- Rb4PaU3Te8 (R-3m, No. 166): r2SCAN+rVV10 atomic volume 38 A^3/atom
- SrHfSi2O7 (P2_1/c, No. 14): hybrid DFT (HSE06) calculated Eg^dir 6.85 eV, calculated band gap including spin-orbit coupling 6.85 eV, calculated minimum direct band gap with spin-orbit coupling 6.85 eV
- Ba2NiC2 (P-3m1, No. 164): DFT (r2SCAN) Ba 5d PDOS at EF (states/eV/Ba atom) 0.61, Ni 3d PDOS at EF (states/eV/Ni atom) 0.26, C 2p PDOS at EF (states/eV/C atom) 0.23
- spinel MgRh2O4 (Fd-3m): DFT (r2SCAN) mean Mg Bader volume 5.5 Å³, mean Rh Bader volume 11.6 Å³, mean O Bader volume 12.3 Å³
- BiRhTeO6 (P-31c): DFT (r2SCAN) dE_g/dP 11.9 meV/GPa, calculated V(dE_g/dV) -1.75 eV, calculated slope of the minimum direct gap vs. ln(V/V0) -2.76 eV, incompressibility K 147 GPa
- Tl2Cu2TiS4 (P4_2/mcm, No. 132): DFT (r2SCAN) shortest Ti–S bond length 2.27 Å, shortest Cu–S bond length 2.34 Å, shortest Tl–S bond length 3.35 Å
- MgPt6Al (P4/mmm, No. 123): DFT (r2SCAN) mean interband ε″ (800–2500 nm) 31
- C8H20Br2CoO6 (P-1, No. 2): r2SCAN+rVV10 bulk modulus B0 15 GPa
- Zn2Ga9Al (P4/mmm, No. 123): DFT (r2SCAN) reflectance at 450 nm 92 %, reflectance at 550 nm 92 %, reflectance at 633 nm 89 %, reflectance at 650 nm 90 %
- NaBeZnAs2 (C2/m, No. 12): DFT (r2SCAN) shortest Be–As bond length 2.27 Å, shortest Zn–As bond length 2.46 Å, shortest Na–As bond length 2.98 Å
- CrMn (Pm-3m, No. 221): DFT (r2SCAN) free-carrier plasma energy without interband screening 5.18 eV, lowest-energy plasmon 15.16 eV, solar absorptivity of the opaque material 52 %, daylight transmittance of a 10 nm film 38 %, mean interband ε″ (800–2500 nm) 7.7
- TlHgAuTe2 (P2/c, No. 13): r2SCAN+rVV10 real part ε1 of the complex permittivity for 633 nm light 9.0, imaginary part of the dielectric constant at a wavelength of 633 nm 13
- BaAl4Sb2O12 (I4/m, No. 87): DFT (r2SCAN) dE_g/dP 46.4 meV/GPa, calculated V(dE_g/dV) -7.51 eV, calculated slope of the minimum direct gap vs. ln(V/V0) -7.51 eV, incompressibility K 162 GPa
- Mg3Si6As8 (P4_332, No. 212): DFT (r2SCAN) C11 79.8 GPa, C12 35.9 GPa, C44 36.2 GPa
- Cs4GaCl5 (I4): r2SCAN+rVV10 shifted to the HSE06 gap energy at which direct absorption first reaches 1 per micrometre 4.84 eV, calculated excess of the optical onset over the energy gap 0.04 eV, energy at which direct absorption first reaches 10 per micrometre 4.84 eV, 589 nm absorption coefficient due to k-conserving transitions 0.00 per μm, ideal solar cell efficiency for a 0.5 μm thick absorber with direct absorption only 0.0 %
- Nb4W3 (Cm, No. 8): DFT (r2SCAN) atomic volume 17 A^3/atom